Formula  Space group  Method  Onset of direct absorption at 1 per μm [eV]  Computed onset above band gap [eV]  Onset of direct absorption at 10 per μm [eV]  Direct absorption at 589 nm [per μm]  Efficiency of an ideal solar cell 0.5 μm thick by direct absorption [%]
Rb2O2  #71  r2SCAN shifted to the HSE06 gap  3.85  0.45  4.91  0.00  0.6
Sc(SO4)Cl  #129  r2SCAN shifted to the HSE06 gap  6.18  0.34  6.30  0.00  0.0
Ta2Mo2O11  #166  r2SCAN+rVV10 shifted to the HSE06 gap  4.40  0.34  4.80  0.00  0.0
C4H12N6O3  #2  r2SCAN+rVV10 shifted to the HSE06 gap  4.93  0.09  5.75  0.00  0.0